First-principles data

Within transition-state theory with Eckart tunneling on r2SCAN-D4//ωB97X-D3(BJ), the gas-phase reaction Hf(CH3O)(MeCp)2(CH3) + SiH(NH2)3 → HfH(CH3O)(MeCp)(CH3) + Si(NH2)3(cyclo[C(CH3)CHCHCHCH]) (second reactant: a molecular model of a hydride on nitride; surface modeled: silicon nitride) (remark: not checked against measurements; another of the model's groups binds in the highest saddle, which may lie too low) is found to have a log10 k_HPL at 100 °C (k in cm³/molecule/s) of -38.3, a log10 k_HPL at 200 °C (k in cm³/molecule/s) of -33.8, a log10 k_HPL at 300 °C (k in cm³/molecule/s) of -30.9 and a log10 k_HPL at 400 °C (k in cm³/molecule/s) of -28.8. the reaction of CuI with SiHCl3 to form Cu(SiCl3) and HI in the gas phase was studied in transition-state theory with Eckart tunneling on ωB97M-V//ωB97X-D3(BJ) (remark: not checked against measurements), where its log10 k_HPL at 100 °C (k in cm³/molecule/s) equals -25.7, its log10 k_HPL at 200 °C (k in cm³/molecule/s) equals -23.1, its log10 k_HPL at 300 °C (k in cm³/molecule/s) equals -21.3 and its log10 k_HPL at 400 °C (k in cm³/molecule/s) equals -20.1. the gas-phase protolysis RhF6 + CH3OH → Rh(CH3O)F5 + HF was studied in transition-state theory with Eckart tunneling on PW6B95-D3(BJ)//ωB97X-D3(BJ) (remark: the same calculation in ωB97M-V missed its lab check on rates; in ωB97M-V at 300 °C it's limited by collisions, so only an upper bound; a structure keeps a stray imaginary mode; needs a change of spin, so may be far slower; overstated, as the saddle lies below the reactants), where its log10 of the second-order rate constant (cm^3 molecule^-1 s^-1) for the S = 3/2 pathway at 100 °C in the infinite-pressure limit equals -9.4, its log10 of the second-order rate constant (cm^3 molecule^-1 s^-1) for the S = 3/2 pathway at 200 °C in the infinite-pressure limit equals -9.3, its log10 of the second-order rate constant (cm^3 molecule^-1 s^-1) for the S = 3/2 pathway at 300 °C in the infinite-pressure limit equals -9.3 and its log10 of the second-order rate constant (cm^3 molecule^-1 s^-1) for the S = 3/2 pathway at 400 °C in the infinite-pressure limit equals -9.3. the gas-phase ligand exchange SiH(N(CH3)2)3 + SiH2Cl2 → SiCl(N(CH3)2)3 + SiH3Cl was studied in transition-state theory with Eckart tunneling on ωB97M-V//ωB97X-D3(BJ) (remark: not checked against measurements; part of the path wasn't followed, so the barrier may be higher), where its log10 k_HPL at 100 °C (k in cm³/molecule/s) equals -33.1, its log10 k_HPL at 200 °C (k in cm³/molecule/s) equals -29.4, its log10 k_HPL at 300 °C (k in cm³/molecule/s) equals -26.9 and its log10 k_HPL at 400 °C (k in cm³/molecule/s) equals -25.1. the gas-phase insertion GeCl4 + GeH2 → GeH2ClGeCl3 was studied in transition-state theory with Eckart tunneling on CCSD(T)//ωB97X-D3(BJ) (remark: the same calculation in ωB97M-V missed its lab check on rates; overstated, as the saddle lies below the reactants; may be far slower at low pressure; its basis overbinds saddles with such heavy atoms, so the barrier is probably too low), where its log10 k_HPL at 100 °C (k in cm³/molecule/s) equals -13.8, its log10 k_HPL at 200 °C (k in cm³/molecule/s) equals -13.7, its log10 k_HPL at 300 °C (k in cm³/molecule/s) equals -13.7 and its log10 k_HPL at 400 °C (k in cm³/molecule/s) equals -13.6. the gas-phase ligand exchange Ti(CH3)CpCl2 + Al(CH3)3 → Ti(CH3)2CpCl + Al(CH3)2Cl was studied in transition-state theory with Eckart tunneling on PW6B95-D3(BJ)//ωB97X-D3(BJ) (remark: not checked against measurements; overstated, as the saddle lies below the reactants), where its log10 k_HPL at 100 °C (k in cm³/molecule/s) equals -15.8, its log10 k_HPL at 200 °C (k in cm³/molecule/s) equals -15.7, its log10 k_HPL at 300 °C (k in cm³/molecule/s) equals -15.7 and its log10 k_HPL at 400 °C (k in cm³/molecule/s) equals -15.6. the gas-phase reaction Ru(dmpd)2 + C6H5OH → Ru(OC6H5)(dmpd) + Hdmpd (second reactant: a molecular model of a phenolic hydroxyl; surface modeled: an oxidised carbon mask, or a resist; Hdmpd: 2,4-dimethyl-1,3-pentadiene, dmpd: 2,4-dimethylpentadienyl) was studied in transition-state theory with Eckart tunneling on ωB97M-V//ωB97X-D3(BJ) (remark: not checked against measurements; part of the path wasn't followed, so the barrier may be higher), where its log10 k_HPL at 100 °C (k in cm³/molecule/s) equals -24.9, its log10 k_HPL at 200 °C (k in cm³/molecule/s) equals -22.9, its log10 k_HPL at 300 °C (k in cm³/molecule/s) equals -21.7 and its log10 k_HPL at 400 °C (k in cm³/molecule/s) equals -20.8. Within transition-state theory with Eckart tunneling on PW6B95-D3(BJ)//ωB97X-D3(BJ), the gas-phase formation of GeCl2F2 and HCl from GeCl3F and HF by protonolysis (remark: the same calculation in ωB97M-V missed its lab check on rates) is found to have a log10 k_HPL at 100 °C (k in cm³/molecule/s) of -27.4, a log10 k_HPL at 200 °C (k in cm³/molecule/s) of -24.4, a log10 k_HPL at 300 °C (k in cm³/molecule/s) of -22.5 and a log10 k_HPL at 400 °C (k in cm³/molecule/s) of -21.1.